Computed values

LiBaOH in P4/nmm, tetragonal by r2SCAN+D4 => E$_{f}$ -1.70 eV/atom
ScHfTaO6 in P42nm, +4.5% uniaxial strain along [100] by r2SCAN+D3(BJ) => calculated min. direct gap 4.023 eV
AgBa$_{2}$Br$_{5}$ in C2/c, monoclinic by r²SCAN => ε(0) 9.3
Ba$_{2}$LaTaO$_{6}$ in R$\bar{3}$, rhombohedral, ε$_{biax}$ = -3% in the (0001) plane by PBEsol => lowest ω$_{opt}$(Γ) (< 0 if imaginary) -71.11 cm^-1, ε$_{∞}$ (isotropic average) 4.727, direction-averaged n(0) 2.174, double refraction (n$_{e}$ − n$_{o}$) -0.026